DFT results

When CuSc2Zn [Fm-3m] is calculated with DFT-r2SCAN, the formation energy is -0.3 eV per atom.
When AgCuLa2 [Pmn2_1] is calculated with DFT-r2SCAN, the formation energy is -0.2 eV per atom.